First-principles data

According to r2SCAN+rVV10, the reaction Ge-Ge + H2 → Ge-H + H-Ge of one molecule with one Ge-Ge bond in glassy GeSe (typical 2.72 Å Ge–Ge bond, attacked Ge bonded to 2 Se and 1 Ge, leaving Ge to 2 Se and 2 Ge at angles 114°, 115°, 127° to the bond, in the product) (remark: a learned potential made the glass) has a Ge···Ge separation between the attacked centre and the departing atom of 3.53 Å, a distance between the attacked Ge and the attacking H of the molecule of 1.68 Å, a distance of the transferred hydrogen from the incoming molecule's attacking hydrogen of 2.38 Å and a distance between the leaving-group germanium and the transferring hydrogen of 1.57 Å.